CaGd3Se4 [Cmmm] was studied in r2SCAN (remark: not the ground state), where its v_L (polycrystal) equals 4.242 km s⁻¹, its transverse acoustic velocity v_T in polycrystalline form equals 2.382 km s⁻¹ and its Θ_D (elastic) equals 270.2 K. Within MACE-MPA-0 (machine-learned potential), Cu3SbS4 [P-43m, No. 215] is found to have a v_L (polycrystal) of 4.391 km s⁻¹, a transverse acoustic velocity v_T in polycrystalline form of 2.005 km s⁻¹ and a Θ_D (elastic) of 248.1 K. Within optPBE-vdW, Mg2SiSe4 [Fd-3m] is found to have a v_L (polycrystal) of 4.915 km s⁻¹, a transverse acoustic velocity v_T in polycrystalline form of 2.695 km s⁻¹ and a Θ_D (elastic) of 315.0 K. Within PBEsol, Co2Pt2Cu3 [C2/m, No. 12] is found to have a v_L (polycrystal) of 4.799 km s⁻¹, a transverse acoustic velocity v_T in polycrystalline form of 2.383 km s⁻¹ and a Θ_D (elastic) of 344.4 K. LuFeNS [P4/mmm, No. 123] was studied in PBEsol (remark: not the ground state), where its v_L (polycrystal) equals 5.303 km s⁻¹, its transverse acoustic velocity v_T in polycrystalline form equals 3.035 km s⁻¹ and its Θ_D (elastic) equals 417.4 K. Sc6In2N [Fm-3m, No. 225] was studied in PET-OMat-S (machine-learned potential), where its v_L (polycrystal) equals 5.609 km s⁻¹, its transverse acoustic velocity v_T in polycrystalline form equals 3.363 km s⁻¹ and its Θ_D (elastic) equals 404.7 K. Within r2SCAN, Eu2PtCuAl4 [Amm2, No. 38] is found to have a v_L (polycrystal) of 4.144 km s⁻¹, a transverse acoustic velocity v_T in polycrystalline form of 2.447 km s⁻¹ and a Θ_D (elastic) of 294.9 K. ordered AlP0.25As0.75 [Amm2, No. 38] was studied in PBEsol, where its v_L (polycrystal) equals 6.202 km s⁻¹, its transverse acoustic velocity v_T in polycrystalline form equals 3.476 km s⁻¹ and its Θ_D (elastic) equals 409.3 K.